DFT results

We ran PET-OMat-S (machine-learned potential) on Fe1 Ni1 Sn2 (P6/mmm) and found that its formation energy is -0.12 eV per atom.
When Zr5C2N3 (R-3m) is calculated with rVV10 (remark: doubtful: it includes the strain energy of another functional's geometry), the formation energy is -1.48 eV per atom.
When In1 Li1 Te2 (R3m) is calculated with GGA-PBEsol, the formation energy is -0.51 eV per atom.
When Al8P5As3 (Pm) is calculated with GGA-PBE, the formation energy is -0.57 eV per atom.